Simulation summary

Compound  Symmetry  Theory  Lowest optical phonon at the zone centre (negative if imaginary) [cm⁻¹]
BiOF  P3m1  vdW-DF3-opt2  120.4
GeNbW  #189  PET-OMAD-S (machine-learned potential)  96.87